Simulation summary

Crystal, Symmetry, System, Theory, Remark, Average change in bond distances from the unrelaxed bulk cut to the optimized geometry [%], Maximum wire width measured from nucleus to nucleus [Å]
Re, P6_3/mmc, "freestanding [0001]-oriented nanowire, 0.65 nm in diameter,, 10 atoms per repeat", r2SCAN, -, -3.9, 5.3
TaN, Fm-3m, "freestanding [110]-oriented nanowire, 0.59 nm in diameter,, 8 atoms per repeat, as Ta4N4", r2SCAN, "magnetic here, unlike the bulk, perhaps spuriously", -3.0, 4.8
Ni, Fm-3m, "freestanding [100]-oriented nanowire, 0.48 nm in diameter,, 6 atoms per repeat", PBEsol, -, -4.0, 3.5